palladium ditelluride (PdTe2), (10-10) film, thickness t ≈ 11 Å | PW91 (remark: doubtful) | average DOS within approximately ±0.2 eV of the Fermi level 0.320 states/eV per atom
orthorhombic NbTiO4 [Cmmm] | PBE | unit cell dimension a 6.683 Å | lattice parameter b 6.822 Å | c-axis length 2.987 Å | density 4.993 g/cm^3 | mean nearest-neighbour distance 2.005 Å | average distance from Nb to its 6 nearest neighbors 2.038 Å
InGaScAl3N6 [Cm] | PET-OMat-S (machine-learned potential) | Debye temperature derived from elastic moduli 615.2 K
C15 Al2Ca [Fd-3m], La on the Ca site, 6.25% La-doped | PBE | unit cell dimension a 8.011 Å | mean dopant-site bond length (CN = 16) 3.362 Å | ΔV/V (per-atom volumes) -0.001 %